Rb3Lu2Sc7Te12 in C2/m was studied in DFT-PBEsol, where its B0 equals 43 GPa.